Al2Nb7O11 in P-3m1 was studied in r²SCAN, where its centre of gravity of the occupied O p-orbital PDOS equals -6.40 eV.
Within r²SCAN, ordered Ta0.5Nb1.5O3 in No. 148 is found to have a centre of gravity of the occupied O p-orbital PDOS of -6.46 eV.
Within r²SCAN, TaCaO3 in No. 62 is found to have a centre of gravity of the occupied O p-orbital PDOS of -6.96 eV.
rutile NbO2 was studied in r²SCAN, where its centre of gravity of the occupied O p-orbital PDOS equals -5.69 eV.